formula & symmetry & case & theory & result \\
\hline
SrSnC & P4/nmm & on the lattice of SrSnN & r2SCAN+rVV10 & density of states within about 0.2 eV of the Fermi level 0.336 states/eV per atom \\
Cu2HgPbTe4 & I-42m & - & BEEF-vdW & density of states within about 0.2 eV of the Fermi level 0.345 states/eV per atom \\
Ta2Nb2CN & P3m1 & +1% biaxial strain in the (11-20) plane & AM05 & density of states within about 0.2 eV of the Fermi level 0.380 states/eV per atom; energy relative to the unstrained cell 4.098 meV/atom; mean in-plane stress, positive in tension 4.972 GPa \\
MnP-type tungsten phosphide & - & under biaxial strain of -2% in the (010) plane & r2SCAN & density of states within about 0.2 eV of the Fermi level 0.368 states/eV per atom; energy relative to the unstrained cell 18.72 meV/atom; mean in-plane stress, positive in tension -10.30 GPa \\
CaCuAg & Imma & - & PBEsol & density of states within about 0.2 eV of the Fermi level 0.615 states/eV per atom; shear modulus (Hill average) 20.68 GPa; Young's modulus (Hill average) 56.41 GPa; Drude plasma energy (mean over directions) 4.794 eV; resistivity times mean free path, ρλ (mean over directions) 12.63 10⁻¹⁶ Ω m²; Poisson's ratio (Hill average) 0.364 \\
Zr2CAs & R3m & - & mBEEF & density of states within about 0.2 eV of the Fermi level 0.585 states/eV per atom; mean Fermi velocity 3.651 10⁵ m/s \\
BaCdGa & P6_3/mmc & lattice parameters set to BaCdSn values & r2SCAN & density of states within about 0.2 eV of the Fermi level 1.176 states/eV per atom \\
Y2InN & R-3m & - & PBEsol & density of states within about 0.2 eV of the Fermi level 0.617 states/eV per atom; mean Fermi velocity 3.964 10⁵ m/s; shear modulus (Hill average) 50.13 GPa; Young's modulus (Hill average) 126.8 GPa; elastic constant C11 169.2 GPa; elastic constant C12 50.86 GPa \\